crystal & symmetry & system & theory & remark & result \\
\hline
beryllium oxide & P6$_3$mc, hexagonal & cubic stacking inclusion, four layers thick, on (0001), two-interface total & LDA on r2SCAN geometries & not checked against measurements & fault energy per unit area 135 mJ/m² \\
amorphous LaAlO$_3$ network & - & reaction La-O + HF → La-F + H-O of one molecule with one La-O bond, min. found across such bonds & PBE0-D3(BJ) on r2SCAN+rVV10 geometries & the same calculation in r2SCAN+rVV10 missed its lab check on reaction energies; a learned potential made the glass; the search is unsure in glasses with a metal; the attacked bond doesn't fully break & Δ$_r$E relative to the infinitely separated molecule and glass, negative if exoergic -2.56 eV \\
melt-quenched amorphous InGaZnO$_4$ (quench rate 3 K/ps) & - & O atom (bonded to 2 Ga and 1 Zn; 3.25 Å from the defect) at an O vacancy holding one H (charge -1; as H on metal; the missing O was bonded to 1 In, 1 Ga and 2 Zn; nearest metals Ga at 1.2 Å, Ga at 1.7 Å, Ga at 2.8 Å, Zn at 3.0 Å and In at 3.3 Å) & LAK on r2SCAN geometries & such values missed their lab check; a learned potential made the glass; it may ionize in a larger cell; metals trap two of the electrons, and in HSE06 such forms are almost never as stable as charge +1 & ¹⁷O QCC (C_Q) 4.75 MHz \\
amorphous HfO$_2$ surface with an OH density of 6.7 nm⁻² & - & reaction O-H* + HfCp(NMe2)3 → O-Hf(C5H5)(NMe2)2* + HNMe2 (HfCp(NMe2)3 = (cyclopentadienyl)tris(dimethylamido)hafnium) at a full inhibitor layer of trimethoxy(propyl)silane (bound by Si(nPr)(OMe)3 + H* → SiC5H13O2* + CH4O; 2.5 per nm²), in-plane cell area 1.19 nm², pressure of the gas 10 Pa & transition-state theory on r2SCAN+rVV10 & not checked against measurements; from a constrained structure, not a true saddle; one patch of a glass that a learned potential made; with estimated vibrations & log10 of the frequency factor for reaction of the adsorbed molecule in s⁻¹ at 250 °C 8.1; log10 of the forward rate constant from the adsorbed state (s⁻¹) at 250 °C -30.6 \\
wurtzite ZnO alloyed with Mg at 16.7% of the cation sites & - & (0001) layer biaxially strained by -1%, one Zn$_{40}$Mg$_8$O$_{48}$ quasirandom cell, no configurational averaging & DFT-PBEsol & not checked against measurements & k_t² 6.7 % \\
isolated neutral Mg–Rh diatomic system & - & spin-polarized (unrestricted), lowest state found & scalar-relativistic Hartree-Fock & unlike r2SCAN's & excess of α over β electrons at an interatomic distance of 0.6 Å 5; excess of α over β electrons at an interatomic distance of 2.2 Å 3 \\
gaseous AlCl(SMe)⁻ & - & singlet, anion of: chloro(methanethiolato)aluminium & ωB97X-D3(BJ) & - & ZPE 1.090 eV; smallest harmonic wavenumber 83 cm-1; maximum harmonic wavenumber ν̃_max 3119 cm-1 \\
zinc-blende silicon carbide & - & Mg$_{\mathrm{C}}$, q = +4, Mg relaxed off-site to a vacancy–interstitial-like geometry, no electron–phonon scattering, defect density 1e20 cm⁻³ & HSE06 (partly with r2SCAN force constants) + T-matrix and Boltzmann transport & the same calculation in r2SCAN missed its lab check on dopants that give free carriers; the defect's scattering is probably a little low; may not be converged in the phonon mesh; from a small supercell, whose images affect the defect strongly & lattice thermal conductivity reduction at 300 K 66 %; additional thermal resistivity at 300 K 3.6 m K/kW \\
gas-phase reaction BiF3 + NH3 → BiF2(NH2) + HF & - & - & transition-state theory on PBE0-D3(BJ) & not checked against measurements; the saddle lies below the separated products; the barrier from the reactants' complex may be much higher & log10 of the rate per molecule in s⁻¹ at a co-reactant partial pressure of 100 Pa and 200 °C 1.7; log10 of the rate per molecule in s⁻¹ at a co-reactant partial pressure of 100 Pa and 300 °C 2.7; log10 of the rate per molecule in s⁻¹ at a co-reactant partial pressure of 100 Pa and 400 °C 3.0 \\
amorphous In-Ga-Zn oxide (In:Ga:Zn = 3:1:2) & - & O atom (bonded to 2 In and 1 Ga at 1.87 to 2.12 Å), defect-free, quenched sample 6 & r2SCAN with semicore states & such values missed their lab check; a learned potential made the glass & ¹⁷O QCC (C_Q) 4.63 MHz \\
gaseous SbO2F & - & name: fluorodioxoantimony & ωB97X-D3(BJ) & - & Sb–O distance (center to ligand) 1.779 Å; Sb–F separation 1.883 Å; θ_F-Sb-O 108 °; θ(O–Sb–O) 143 ° \\
gas-phase reaction Mo(OMe)6 → Mo(OMe)5 + OMe & - & - & PBE0-D3(BJ) & not checked against measurements & reaction enthalpy for bond cleavage at 298 K 206.9 kJ mol⁻¹; reaction entropy at 298 K and 1 bar 205 J/(mol K) \\
CuAu-I ordered InGaAs2 & P-4m2 & La migration by the interstitial mechanism, an ordered alloy, path: the lowest for long-range travel within one plane, charge +3 & DFT-HSE06 & a rival form or path lies close; not checked against measurements & ΔV$_m$ (> 0 if the migration barrier rises under compression) 2.7 Å3; dE_m/dε for in-plane biaxial strain, (001) plane (ε > 0 in tension) -5 meV/%; (∂E$_m$/∂ε)_min over orientations, uniaxial stress along [100] in the tetragonal setting, tension positive -30 meV/%; highest slope of migration energy versus tensile strain among orientations, uniaxial stress along [100] (tetragonal axes) 25 meV/% \\
tetragonal rutile tin dioxide & - & F$_{\mathrm{i}}$ & DFT-r2SCAN & the guest may have taken a host atom's site; this charge state isn't settled & fluorine Bader net charge at a total defect charge of +2 -0.78 e \\
the aqueous cleavage of the Si-Cl bond of Si(OSiH3)(OH)2-Cl (a cluster model of SiO2 with leftover Cl) by OH⁻ & - & 3 further explicit waters, etchant at 1 mol/L, direct path with no adduct & ωB97M-V/SMD//B3LYP-D4 & this method missed its lab check & Δ‡G at 25 °C (greatest increase from the reactants or any preceding local minimum) 45.3 kJ mol⁻¹; log10 of the reaction rate per bond in 1/s from the Eyring equation at 25 °C with 1 M etchant 4.9 \\
aqueous cleavage of the Si-O bond of Si(OH)2-O in the ring Si(OH)2O(SiH2O)3 (a cluster model of SiO2) by F⁻ & - & 3 additional explicit water molecules, 1 M etchant, associative mechanism & PBE0-D3(BJ)/SMD//B3LYP-D4 & this method missed its lab check & Gibbs free energy of association of the separated reactants into the reactant complex at 25 °C 12.5 kJ mol⁻¹; ΔG$_{TS1}$ relative to the sum of the isolated reactants (Si–F bond making, T = 25 °C) 39.5 kJ mol⁻¹; ΔG of the adduct intermediate with respect to the separate reactants at 25 °C 32.6 kJ mol⁻¹; Gibbs energy at 25 °C of the second transition state, where the silicon–oxygen bond breaks, referenced to infinitely separated reactants 60.8 kJ mol⁻¹; product-complex free energy at 25 °C, referenced to the free reactants 26.4 kJ mol⁻¹ \\
substitutional Ge at the Mo site 2.4 Å below the Si-terminated Mo$_3$Si(110) surface & - & - & rev-vdW-DF2 & this method missed its lab check on pure metals & E$_f$(Ge_Mo) with respect to solid Ge and Mo 1.71 eV; ΔE$_{seg}$ (this site minus the equivalent site at 4.1 Å depth) 0.02 eV \\
wurtzite Al$_{0.75}$Sc$_{0.25}$N alloyed with Ga at 16.7% of the cation sites & - & unstressed, disorder represented by a single Al$_{28}$Sc$_{12}$Ga$_8$N$_{48}$ quasirandom cell & DFT-r2SCAN & - & cell parameter a 3.231 Å; cell length c 5.065 Å \\
gas-phase reaction SiH2(CH3)2 → SiHCH3 + CH4 & - & - & transition-state theory on CCSD(T)//PBE0-D3(BJ) with Lindemann falloff & the same calculation in ωB97M-V missed its lab check on main-group rates & log10 k(T, p) in s⁻¹ for T = 300 °C, p = 100 Pa, bath gas N$_2$ -14.2 \\
W(CO)6 adsorbed on α-cristobalite SiO2(101) with 4.9 single silanols per nm² & - & coverage 0.61 per nm², intact & r2SCAN+rVV10 in VASP & this method missed its lab check & E$_{slab}$+ads − E$_{slab}$ − E$_{ads}$,free -0.58 eV \\
zinc telluride & F$\bar{4}$3m, cubic & Cr$_{\mathrm{i}}$, chemical potentials referenced to the elemental phases & r2SCAN+rVV10 with HSE06 band edges & a lower state may be missing; not checked against measurements & formation energy (E$_F$ = E$_g$/2) 1.79 eV; preferred defect charge q with the electron chemical potential at mid-gap 1 e \\
the reaction CH3CH2CH2CH* → CH3CH2CH2C* + H* on Al/Rh-terminated RhAl(110) & - & - & harmonic transition-state theory on rev-vdW-DF2 & this method missed its lab check on barriers & log10 k$_{fwd}$ (s⁻¹) at 200 °C 8.3; log10 k$_{fwd}$ (s⁻¹) at 300 °C 9.2; log10 k$_{fwd}$ (s⁻¹) at 400 °C 9.9; log10 of the site-normalized backward rate constant in s⁻¹ at unit coverages, 300 °C 6.2 \\
an O vacancy with added 2 F near the interface of amorphous SiO2 on amorphous InGaZnO4 (model 2) & - & 0.5 Å into the amorphous InGaZnO4 from interface 1 & DFT-HSE06 & one site in one model; includes a wider rearrangement of the stack; a lower structure may be missing; not checked against measurements & binding energy, positive = bound, referenced to 2 separate F interstitial atoms 5.4 Å into the amorphous SiO$_2$, at E$_F$ = E$_V$(a-InGaZnO$_4$) 2.23 eV; E$_{bind}$ (>0 if bound) with respect to 2 separate F_i at 5.4 Å inside a-SiO$_2$, E$_F$ at the a-InGaZnO$_4$ mid-gap 4.85 eV; binding energy (positive if bound) relative to 2 separate atoms of interstitial F 5.4 Å into the amorphous SiO$_2$, Fermi level at the CBM of amorphous InGaZnO$_4$ 6.16 eV \\
the third transition state in the aqueous cleavage of the Si-O bond of SiH-O at a corner of the cage Si4O6, whose other corners bear H (a cluster model of hydrogen silsesquioxane) by OH⁻ & - & 3 further explicit waters, etchant at 1 mol/L, associative path; at this point: Si-O breaks & ωB97M-V/SMD//B3LYP-D4 & - & Wiberg bond index of the Si–O bond to the leaving group 0.28; IAO net charge q(Si) of the central atom 1.59 e; partial charge on the leaving oxygen from intrinsic atomic orbital analysis -1.05 e \\